Computed values

At the DFT-LDA level, a 2D form of GeSb2S4 (keeping the GeSb2Se4 lattice) (remark: doubtful) shows a work function of 6.40 eV.
At the PW91+SOC level, a sheet of FeSe (+1.5% biaxial strain in its plane) (remark: doubtful) shows a work function of 4.48 eV.
At the GGA-PBE level, a 2D form of TiSnS4 (remark: doubtful) shows a work function of 6.26 eV.
According to r²SCAN, a 2D form of MoReS3Se (remark: doubtful) has a work function of 4.73 eV.
At the GGA-PBE level, a 2D form of ReSSe shows a work function of 4.44 eV.
At the GGA-PBE level, a 2D form of TiSnSSe3 (uniaxial Δa/a0 = +1%, with a the shortest lattice vector) shows a work function of 5.67 eV.
At the HSE03 level, a sheet of CuTe (remark: doubtful: this k-mesh is coarse for a metal) shows a work function of 4.72 eV.
According to GGA-PBEsol, a 2D form of SnSeTe (keeping the MoSeTe lattice) (remark: doubtful) has a work function of 5.16 eV.
At the PBE+SOC level, a 2D form of NbW2S3Se3 shows a work function of 5.45 eV.
According to GGA-PBEsol, a 2D form of WVSe2Te2 (εxx = +6%, other strain components zero, x ∥ shortest lattice vector) (remark: doubtful) has a work function of 4.83 eV.
According to GGA-PBEsol, a 2D form of FeGa2S4 (iron thiogallate) (strained +1.5% along both in-plane axes) has a work function of 4.37 eV.
According to GGA-PBE, a 2D form of CuS (copper(II) sulphide) (keeping the FeS lattice) has a work function of 6.16 eV.
According to GGA-PBEsol, a 2D form of ReTe2 (rhenium ditelluride) (keeping the WTe2 lattice) has a work function of 2.80 eV.
According to GGA-PBE, a 2D form of Ge (germanium) (remark: doubtful) has a work function of 5.05 eV.
According to r²SCAN, a 2D form of NbSeTe has a work function of 5.30 eV.
At the MS2 level, a 2D form of HfSnSe2Te2 (strained +1% along both in-plane axes) (remark: doubtful) shows a work function of 5.41 eV.
At the GGA-PBEsol level, a 2D form of Fe2PCl (uniaxial Δa/a0 = +0.5%, with a the shortest lattice vector) (remark: doubtful: the cells may differ in a second way, such as a distortion that only some of them made, so their differences needn't come from the stated change) shows a work function of 5.49 eV.
According to GGA-PBE, a sheet of TiReS2Se2 (remark: doubtful) has a work function of 5.68 eV.
According to GGA-PBE, a sheet of MoReS4 has a work function of 4.50 eV.
At the HSE level, a 2D form of WTiS2Te2 (remark: doubtful: this k-mesh is coarse for a metal) shows a work function of 4.88 eV.
At the HSE level, a 2D form of HfZrVSe6 (remark: doubtful: this k-mesh is coarse for a metal) shows a work function of 6.07 eV.
According to r²SCAN, a 2D form of Hf2VS4Se2 has a work function of 6.03 eV.
According to PBE+D3(BJ), a 2D form of Ga6SSe2Te6 (remark: doubtful) has a work function of 4.92 eV.
At the GGA-PBEsol level, a 2D form of Ti2W2MoS10 (keeping the Nb2W2MoS10 lattice) shows a work function of 6.05 eV.
According to DFT-LDA, a 2D form of TiSnTaSe6 (remark: doubtful) has a work function of 5.57 eV.
At the GGA-PBE level, a 2D form of Zr2SSe2Te (remark: doubtful) shows a work function of 5.15 eV.
According to GGA-PBE, a 2D form of CoNiO4 (uniaxial Δa/a0 = -2%, with a the shortest lattice vector) has a work function of 7.69 eV.
According to DFT-LDA, a 2D form of SnGeBi4Se8 (remark: doubtful) has a work function of 5.52 eV.
At the GGA-PBE level, a sheet of Ge2S2TeSe (-0.8% biaxial strain in its plane) (remark: doubtful) shows a work function of 4.87 eV.
At the PBE+D3(BJ) level, a sheet of Hf4Se3S3Te2 (remark: doubtful) shows a work function of 5.06 eV.
At the r²SCAN level, a 2D form of VSeTe (remark: doubtful) shows a work function of 4.88 eV.
According to DFT-LDA, a 2D form of MoZrTaSe6 (remark: doubtful) has a work function of 5.27 eV.